Computed values

## Y3Co2Ga (space group P4/mmm), biaxial ε_∥ = -2.25%, (001) plane
SevenNet-l3i5 (machine-learned potential) results
strain energy: 6.842 meV/atom
average in-plane normal stress (+ tensile, − compressive): -2.394 GPa

## AgIn5S8 (space group P-42m)
PET-MAD-S 1.6 (machine-learned potential) results
second-order elastic constant C44: 17.15 GPa
Poisson's ratio (Hill): 0.306
longitudinal wave velocity of the polycrystalline aggregate: 3.429 km s⁻¹
transverse sound velocity v_t of the polycrystalline aggregate: 1.812 km s⁻¹
Debye temperature (elastic): 204.1 K

## Ca2N2H (space group C2/c)
DFT (PBEsol) results
E_form: -0.71 eV atom⁻¹

## Cs5HBr4 (space group I4/m)
AM05 results
remark: doubtful: it includes the strain energy of another functional's geometry
E_form: -1.47 eV atom⁻¹

## SrCuGa (space group P4/nmm)
HISS results
mean atomic volume: 24.2 Å³/atom

## Ta5NbN6 (space group P-6)
DFT (PBEsol) results
electron-phonon resistivity at 300 K: 13.0 μΩ·cm

## CrCu3Te3Se (space group R3m)
r2SCAN meta-GGA results
E_form: -0.21 eV atom⁻¹

## Fe5Sn (space group Cmmm)
r2SCAN meta-GGA results
magnetic moment: 2.23 μB/atom

## HgZn3S3Te (space group R3m), uniaxial [1-100] strain of +0.8%
HSE06 hybrid DFT results
mean atomic volume: 23.4 Å³/atom

## ScAlN2 (space group P-4m2), -1% biaxial strain in the (001) plane
r2SCAN meta-GGA results
lowest optical phonon frequency at Γ (imaginary shown as negative): 273.0 cm^-1
κ_l,avg (300 K): 94.62 W/m-K
in-plane (⊥ c) lattice thermal conductivity at 300 K: 109.6 W/m-K
lattice thermal conductivity in the c direction at 300 K: 64.74 W/m-K
mean κ_lat of the monoisotopic crystal at T = 300 K: 94.69 W/m-K

## O (space group Cmcm)
PET-OMat-S+D3(BJ) (machine-learned potential) results
remark: without LO-TO splitting
maximum zone-center phonon frequency (no LO-TO splitting): 1575 cm^-1

## Ni2CuSn (space group I4/mmm)
DFT (PBEsol) results
DOS near E_F (about ±0.2 eV): 0.572 states/eV per atom
average v_F: 5.195 10⁵ m/s
shear modulus (VRH average): 52.97 GPa
Young's modulus (Voigt–Reuss–Hill average): 144.2 GPa
second-order elastic constant C11: 236.7 GPa
second-order elastic constant C12: 117.7 GPa

## SiC (space group P42/mnm), biaxial ε_∥ = -1.6%, (001) plane
HSE06+BSE results
index of refraction n at a wavelength of 589 nm accounting for electron-hole attraction: 2.653
measured: unstrained SiC (phase not stated): refractive index = 2.68

## Co2Sn3Pb (space group Fmm2), at a pressure of 4 GPa
r2SCAN meta-GGA results
first-shell Pb bond distance (max.): 3.414 Å
relative volume variation: -3.424 %

## WCo2 (space group Fd-3m), using the TaCo2 cell parameters
DFT (PBEsol) results
magnetic moment: 0.29 μB/atom

## CuMoO4-III (space group P-1), (010)-plane biaxial strain: -4.5%, cell clamped out of plane
r2SCAN meta-GGA results
remark: not the ground state; doubtful: two programs disagree under PBEsol
first-shell Mo bond distance (max.): 2.257 Å

## SnGeHfO6 (space group P312)
LAK results
E_form: -2.47 eV atom⁻¹

## MnN (space group P-62m)
r2SCAN meta-GGA results
remark: without LO-TO splitting
maximum zone-center phonon frequency (no LO-TO splitting): 621 cm^-1

## BaWN3 (space group C2/m)
r2SCAN meta-GGA results
mean atomic volume: 16.9 Å³/atom

## La2NiZn (space group Amm2), at a pressure of 1.5 GPa
DFT (PBEsol) results
first-shell Ni bond distance (max.): 3.098 Å
relative volume variation: -3.362 %

## Sn3Si4C3 (space group R3m), (0001)-plane biaxial strain: +3%, cell clamped out of plane
PET-OMat-S (machine-learned potential) results
strain energy: 16.81 meV/atom
average in-plane normal stress (+ tensile, − compressive): 4.605 GPa

## Zr2AlSi2 (space group Immm)
MACE-MPA-0 (machine-learned potential) results
mean atomic volume: 17.0 Å³/atom

## Cs2Li3I5 (space group C2/m), at 8 GPa
PET-MAD-S 1.6 (machine-learned potential) results
mean atomic volume: 28.7 Å³/atom

## stannite-type Cu2ZnSiTe4
HISS+SOC results
calculated minimum vertical band gap: 1.298 eV
measured: band gap = 1.47 eV (stannite, 300 K, direct)